Within DFT (r2SCAN), Y3InO (space group Pm-3m) is found to have a formation energy per atom of -1.61 eV per atom.